Crystal	Symmetry	Case	experimental value	Method	Computed smallest direct gap [eV]
gamma-indium sulfide	#164	(0001)-plane biaxial strain: +1%	unstrained In2S3 (β, tetragonal, spinel type, I41/amd): smallest direct gap 2.03 eV	GW (G₀W₀@LDA)	1.766